| compound | space group | theory | result |
|---|---|---|---|
| TlRuH₂Cl₈ | P-1 | r²SCAN+rVV10 | formation energy relative to the convex hull 17 meV/atom; energy of cohesion 2.82 eV atom⁻¹; density 3.60 g/cm³; energy of formation including the spin-orbit interaction -0.789 eV atom⁻¹ |
| RbRu(HF₂)F₄ | P1 | DFT (r2SCAN) | c-axis hole effective mass 16 m0 |